According to LDA, a (001)-oriented orthorhombic platinum monogermanide surface (9.3 Å thick film) has a work function Φ of 4.84 eV.
According to r²SCAN, the (010) surface of MnP-type PdGe (space group Pnma) (7.2 Å film) has a work function Φ of 4.57 eV.
At the PBEsol level, a (010)-oriented NiAgCu₂ surface (space group P2₁/m) (5.3 Å thick film) shows a work function Φ of 4.42 eV.
According to r²SCAN, a Zr-on-Bi substitution (site 1 of 2) in a sheet of Bi₂InSbTe₆ (substitution level 1/4) (remark: doubtful) has a work function Φ of 4.56 eV.